Calculated properties

Zr2V3Ir (R-3m, no. 166) | MS-PBEl | density of states N(E) averaged over approximately EF ± 0.2 eV: 0.619 states/eV per atom
MoPAs (C2/m) | PBEsol | density of states N(E) averaged over approximately EF ± 0.2 eV: 0.247 states/eV per atom | Voigt–Reuss–Hill shear modulus: 111.8 GPa | VRH Young's modulus: 277.2 GPa | νH: 0.240 | longitudinal wave velocity of the polycrystalline aggregate: 6.698 km/s | polycrystalline transverse sound velocity: 3.918 km/s
Ba2Pt2Zn (Immm, no. 71) | PBEsol | density of states N(E) averaged over approximately EF ± 0.2 eV: 0.608 states/eV per atom | Voigt–Reuss–Hill shear modulus: 22.02 GPa | VRH Young's modulus: 58.93 GPa | intraband plasma frequency ωp (isotropic average): 4.079 eV | ρ0λ averaged over transport directions: 16.24 10⁻¹⁶ Ω m² | νH: 0.338
Fe2AlSi (P4/mmm), -1.2% biaxial strain in the (100) plane | SCAN | density of states N(E) averaged over approximately EF ± 0.2 eV: 0.756 states/eV per atom | Fermi-surface average of vF: 2.980 10⁵ m/s | total energy per atom referenced to zero strain: 5.552 meV/atom | average in-plane stress (tensile positive): -7.437 GPa
Rh2AgZn3 (P4/mmm, no. 123) | r²SCAN+SOC | density of states N(E) averaged over approximately EF ± 0.2 eV: 0.233 states/eV per atom
Sc2PBi (P6_3/mmc, no. 194), under 1 GPa | HISS | density of states N(E) averaged over approximately EF ± 0.2 eV: 0.189 states/eV per atom
HfCu2 (P6/mmm) | HSE06 | density of states N(E) averaged over approximately EF ± 0.2 eV: 0.336 states/eV per atom | Fermi-surface average of vF: 5.647 10⁵ m/s
HfZr2Ru3 (P4/mmm) | MS1 | density of states N(E) averaged over approximately EF ± 0.2 eV: 0.231 states/eV per atom
Ca2Zn2GeSn (P-6m2) | SCAN+rVV10 | density of states N(E) averaged over approximately EF ± 0.2 eV: 0.233 states/eV per atom
Ti2VIr2CuGa2 (P-4m2) | HSE06 | density of states N(E) averaged over approximately EF ± 0.2 eV: 0.166 states/eV per atom | spin polarization P close to the Fermi level: 46.36 % | largest local spin magnetic moment μ_spin: 2.342 μB
Ti5Ru4Al (P4/mmm) | LDA | density of states N(E) averaged over approximately EF ± 0.2 eV: 0.515 states/eV per atom
YRu2Ga3 (P6/mmm, no. 191) | OFR2 | density of states N(E) averaged over approximately EF ± 0.2 eV: 1.054 states/eV per atom
Si4C3Ge (P-43m, no. 215) | HSE06 (remark: doubtful: the k-mesh, or the interpolation on it, may be too coarse) | density of states N(E) averaged over approximately EF ± 0.2 eV: 0.059 states/eV per atom
MgZrRu4 (F-43m, no. 216), with the lattice vectors of MgZrCo4 | AM05 | density of states N(E) averaged over approximately EF ± 0.2 eV: 0.789 states/eV per atom
Ni5Al3 (Cmmm) | SCAN | density of states N(E) averaged over approximately EF ± 0.2 eV: 0.465 states/eV per atom
TaSc2Ru3 (P4/mmm, no. 123), with the lattice vectors of TaTi2Ru3 | SCAN | density of states N(E) averaged over approximately EF ± 0.2 eV: 0.262 states/eV per atom